Calculated properties

| Compound | Symmetry | System | Functional | Remark | Result |
|---|---|---|---|---|---|
| Mo(110), with half a layer of O in threefold hollows (2×1) | - | surface Mo atom (bonded to 2 O and 10 Mo, and to Cl of the adsorbate; 1.0 Å below the adsorbate-free surface's top heavy atom) beside reacted AlCl3 (split into AlCl2 (on O) and Cl (on Mo)), coverage 0.89 per nm² | PBEsol ΔSCF on r²SCAN+rVV10 geometries | its lab check passed, but had no case like this; other products may be lower | Mo 3d5/2 core-level binding energy (CLBE, Fermi-level reference, aligned to one measured peak) 228.32 eV; Mo 3d5/2 CLS relative to the substrate component 0.43 eV |
| α-quartz SiO2(0001) with 9.7 F per nm² | - | etch step (*O)2SiF2 + ClF3(g) → (*O)SiF3 + *OClF2 (ClF3 breaking the Si-O back bond), 1.44 nm² supercell | ωB97M-V//r²SCAN+rVV10 | not checked against measurements | binding energy of the reactant on the surface before reaction (negative if bound) -0.27 eV |
| a-In-Ga-Zn-O (In:Ga:Zn = 3:1:2) containing an H_i defect | - | E_F at CBM, ½H₂ as reference state, 168-atom structure no. 7 | HSE06 | a learned potential made the glass; not checked against measurements | formation energy E^f[X^q] of the lowest-energy site, q = +1 -1.31 eV; E_form at the most stable site (q = -1, hydride only for q = -1) 0.48 eV |
| OH⁻ attack on a Si(OSiH₃)(OH)F-OSiH₃ cluster representing SiO₂ with Si–O bond rupture in aqueous medium | - | plus 3 explicit H2O, etchant conc. 1 M, proceeding associatively | DLPNO-CCSD(T)/CBS//B3LYP-D4 plus ωB97M-V/SMD solvation | this method missed its lab check | ΔG‡ at 25 °C (maximum rise in G from the reactants or any prior minimum) 68.4 kJ/mol; common logarithm of the transition-state theory (TST) rate per bond per second in 1 molar etchant at 25 °C 0.8 |
| SrAg₂Ge₂ | I4/mmm, no. 139 | - | r²SCAN+SOC | not checked against measurements | λ 0.368; transport electron-phonon coupling constant λ_tr along a 0.356; c-axis transport electron–phonon coupling constant 0.333; logarithmic mean phonon energy, ω_log 12.3 meV |
| ordered Ga₀.₁₂₅Al₀.₈₇₅N | Cm, no. 8 | substitutional phosphorus on the aluminum site (PAl), alloy with ordered site occupancy, 4b crystallographic site with 4 adjacent nitrogen atoms, 1.89 Å away on average | HSE06 | - | max. stable charge state q 2 e; lowest stable defect charge state -2 e |
| Cd | P6₃/mmc, no. 194 | growth-type intrinsic stacking fault (I1) on (0001) | PBEsol on r²SCAN geometries | not checked against measurements | planar fault energy 33.3 mJ/m² |
| bare tetragonal W2N(001), of the β-Mo2N type | - | surface W atom (bonded to 3 N; 0.3 Å below the surface's top heavy atom; one of 8 alike) | PBEsol ΔSCF on r²SCAN+rVV10 geometries | its lab check passed, but had no case like this; the surface is metastable, as it has a lower form; its calibration, in a metal, may not carry over | W 4f7/2 core-level binding energy (CLBE, Fermi-level reference, aligned to one measured peak) 31.91 eV |
| otherwise hydrogen-terminated Si(001) 2x1 surface with non-rebonded SB-type steps | - | reaction AsH2* + H* → AsH* + H2(g) (elimination from an adsorbed fragment; the group's H leaves with the other site's H, and its As atom bonds to that site) at two neighbouring atoms of a step's edge (Si-AsH2 and Si-H), 4.73 nm² supercell | HSE06-D3(BJ)//r²SCAN+rVV10 with a CCSD(T) cluster correction | not checked against measurements | reaction energy to the separated products 0.95 eV; reaction energy to the adsorbed products, before desorption 0.89 eV; energy required to desorb the gaseous product 0.07 eV |
| cyclo[C(CH₂CH₃)(O)CCCHCH]* → cyclo[C(CH₂CH₃)(O)CCCCH]* + H* on Ru(10-15) | - | - | rev-vdW-DF2 | this method missed its lab check | forward activation barrier from the adsorbed reactant 0.75 eV |
| the reaction Co(CO)(NO)* → Co(NO)* + CO* on Si-terminated CoSi2(111) | - | - | rev-vdW-DF2 | this method puts whole depositions too far uphill | reaction energy with each species adsorbed separately -0.69 eV |
| amorphous In-Ga-Zn oxide (In:Ga:Zn = 2:1:1) | - | 9 non-hydroxyl O atoms (those within 4 Å of the defect) at interstitial H (charge +1; as a hydroxyl; nearest metals Ga at 2.5 Å, In at 2.7 Å, In at 3.0 Å, In at 3.3 Å and Zn at 3.5 Å) | r2SCAN | not checked against measurements; a learned potential made the glass; without the cell's charged background, about 0.2 eV higher per unit of positive charge | average initial-state O 1s core-level binding energy shift relative to the same atoms in the defect-free structure 0.12 eV |
| bare Ta(110) | - | ordered monolayer of the phosphonic acid C4H11O3P (R-PO(OH)2 → RPO3H* + ½ H2, R = butyl), 3.72 molecules per nm², 2 per cell | r²SCAN+rVV10 on rev-vdW-DF2 geometries | not checked against measurements | per-molecule reaction energy ΔE_r (from the uncoated surface and gaseous reactant, ΔE_r < 0 favorable) -3.50 eV; work function of the unfunctionalized surface 5.00 eV |
| BaTiO₃ | P4mm, no. 99 | tetragonal perovskite structure, in tension along [110], other stresses relaxed | r2SCAN | not checked against measurements; in r2SCAN the structure is unstable, or nearly so, even before it's strained; another distortion may set in much earlier; earlier instabilities weren't tested | critical engineering strain ε_c at peak tensile stress 42.5 % |
| B substituted for one Mo atom 2.3 Å beneath the Mo/Si-terminated tetragonal MoSi₂(110) surface | - | B displaced from the lattice site after relaxation | r²SCAN+rVV10 on rescaled rev-vdW-DF2 geometries | the same calculation in rev-vdW-DF2 missed its lab check on pure metals; metastable, as the impurity lies lower away from the site | E_subst for B replacing Mo, with μ(B) = E(BH₃, gas) − (3/2)E(H₂, gas) and μ(Mo) = E(solid Mo) per atom 3.79 eV |
| Ge-doped InAs (F-43m, 5.6×10²⁰ cm⁻³, 3.12% of As sites substituted) | - | ordered neutral dopants, r2SCAN+rVV10 lattice parameters of the pristine host, spin-orbit coupling neglected | r2SCAN | the same calculation in HSE06 missed its lab check | computed carrier-induced bandgap shift at matched hole density (undoped host, uniform neutralising background) 0.010 eV; optical bandgap increase of the undoped host with as many holes in a homogeneous neutralizing background 0.405 eV; conductivity effective mass of the undoped host with an equal hole concentration in jellium 0.476 m0; unscreened Drude plasma frequency of the pure host with equivalent jellium-compensated hole doping 1.27 eV |